Calculated properties

PBEsol gives Co2Al3Si in Fd-3m a bulk elastic modulus of 162 GPa.
MACE-MPA-0 (machine-learned potential) predicts that La4Ir3RhAu2 in Cm has a bulk elastic modulus of 88 GPa.
EAM (force field) gives FePtNi in C2 a bulk elastic modulus of 193 GPa.
PBEsol gives Zr6Ru2LiZn3 in I4mm a bulk elastic modulus of 125 GPa.
PET-OMat-S (machine-learned potential) gives BaSr3TiCoO8 in Amm2 a bulk elastic modulus of 109 GPa.
SevenNet-0 (machine-learned potential) predicts that RuIrCo3 in Imm2 has a bulk elastic modulus of 283 GPa.
PBEsol gives Ru4Ni in Immm a bulk elastic modulus of 316 GPa.
HSEsol gives W3TaMo2Al2 in Pmm2 a bulk elastic modulus of 261 GPa.
PBEsol gives Sr2ScZrO6 in P2_1/c a bulk elastic modulus of 138 GPa.
PBEsol predicts that Pd3NiSb8 in R-3 has a bulk elastic modulus of 103 GPa.
PBEsol predicts that Na2Cd2AsP in P-4m2 has a bulk elastic modulus of 48 GPa.
N12 gives Fr3Cu3Sb2 in R-3m a bulk elastic modulus of 15 GPa.